* Ba<sub>3</sub>N<sub>2</sub>O<sub>12</sub>Si<sub>6</sub> (No. 147), n-type conduction: HSE06+SOC Seebeck coefficient at 900 K (doping 1e+18 per cm³) -545 μV/K, Seebeck coefficient at 900 K (doping 1e+19 per cm³) -348 μV/K, Seebeck coefficient at 900 K (doping 1e+20 per cm³) -164 μV/K
* wurtzite beryllium selenide, hole carriers: HSE06+SOC Seebeck coefficient at 900 K (doping 1e+18 per cm³) 625 μV/K, Seebeck coefficient at 900 K (doping 1e+19 per cm³) 428 μV/K, Seebeck coefficient at 900 K (doping 1e+20 per cm³) 242 μV/K, Seebeck coefficient at 900 K (doping 1e+21 per cm³) 97 μV/K
* MgH4C4O6 (C2/c), electrons: HSE06+SOC Seebeck coefficient at 900 K (doping 1e+18 per cm³) -786 μV/K, Seebeck coefficient at 900 K (doping 1e+19 per cm³) -588 μV/K, Seebeck coefficient at 900 K (doping 1e+20 per cm³) -389 μV/K, Seebeck coefficient at 900 K (doping 1e+21 per cm³) -189 μV/K
* InS<sub>4</sub>Sb (No. 10), hole carriers: r2SCAN+SOC (remark: The undoped crystal's own electrons and holes change the coefficient by 10 μV/K or more up to 10¹⁸ per cm³ at 600 K and up to 10¹⁹ at 900 K, and the second set's often at heavier doping and lower temperature too. Those values, of which some even have their sign reversed, hang on the gap, and on giving electrons and holes the same relaxation time. r2SCAN usually makes a gap too narrow. HSE06 gives these bands a gap of 1.13 eV) Seebeck coefficient at 900 K (doping 1e+18 per cm³) -113 μV/K, Seebeck coefficient at 900 K (doping 1e+19 per cm³) 213 μV/K, Seebeck coefficient at 900 K (doping 1e+20 per cm³) 329 μV/K, Seebeck coefficient at 900 K (doping 1e+21 per cm³) 174 μV/K
* La<sub>3</sub>N<sub>5</sub>W (No. 140), hole carriers: r2SCAN+SOC (remark: The undoped crystal's own electrons and holes change the coefficient by 10 μV/K or more up to 10¹⁸ per cm³ at 900 K, and the second set's often at heavier doping and lower temperature too. Those values hang on the gap, and on giving electrons and holes the same relaxation time. r2SCAN usually makes a gap too narrow. HSE06 gives these bands a gap of 1.57 eV) Seebeck coefficient at 900 K (doping 1e+18 per cm³) 474 μV/K, Seebeck coefficient at 900 K (doping 1e+19 per cm³) 577 μV/K, Seebeck coefficient at 900 K (doping 1e+20 per cm³) 386 μV/K, Seebeck coefficient at 900 K (doping 1e+21 per cm³) 190 μV/K
* MgSe<sub>2</sub>Zn (No. 156), hole carriers: HSE06+SOC Seebeck coefficient at 900 K (doping 1e+18 per cm³) 690 μV/K, Seebeck coefficient at 900 K (doping 1e+19 per cm³) 492 μV/K, Seebeck coefficient at 900 K (doping 1e+20 per cm³) 298 μV/K, Seebeck coefficient at 900 K (doping 1e+21 per cm³) 131 μV/K
* antiperovskite BiMg<sub>3</sub>N, hole carriers: HSE06+SOC Seebeck coefficient at 900 K (doping 1e+18 per cm³) 435 μV/K, Seebeck coefficient at 900 K (doping 1e+19 per cm³) 342 μV/K, Seebeck coefficient at 900 K (doping 1e+20 per cm³) 166 μV/K, Seebeck coefficient at 900 K (doping 1e+21 per cm³) 80 μV/K
* TlSmS2 (R-3m), electrons: HSE06 Seebeck coefficient at 900 K (doping 1e+18 per cm³) -776 μV/K, Seebeck coefficient at 900 K (doping 1e+19 per cm³) -577 μV/K, Seebeck coefficient at 900 K (doping 1e+20 per cm³) -380 μV/K, Seebeck coefficient at 900 K (doping 1e+21 per cm³) -190 μV/K